Calculated properties

According to PET-OMat-S (machine-learned potential), GaB₃As₂PSb (Cm) has an energy of formation of 0.15 eV/atom.

According to GGA-PBEsol, V₃Mo₂Pd (P4/mmm) has an energy of formation of -0.11 eV/atom.

According to r2SCAN+rVV10, Ba4SbBiO (I4mm) has an energy of formation of -1.77 eV/atom.

According to HSE, Sr₂YScPt₄Zn₂ (C222) has an energy of formation of -0.95 eV/atom.